formula & symmetry & system & theory & remark & result \\
\hline
Co₃Pd(0001) surface & P6₃/mmc & 8.2 Å thick film & HISS & doubtful: it includes the strain energy of another functional's geometry & E_surf 0.85 J/m^2 \\
Sr₂Mn₃As₂O₂(100) surface & I4/mmm & 7.8 Å thick film & DFT-HSE06 & - & average DOS within approximately ±0.2 eV of the Fermi level 0.217 states/eV per atom; spin polarisation near the Fermi level 25.52 %; largest local spin magnetic moment μ_spin 4.126 Bohr magnetons \\
TiNbWAl₉ & Cm & - & DFT-r2SCAN & - & average DOS within approximately ±0.4 eV of the Fermi level 0.216 states/eV per atom \\
SrMg₂SbBi & Cm & - & DFT-r2SCAN & - & average volume per atom 31.2 Å³ per atom \\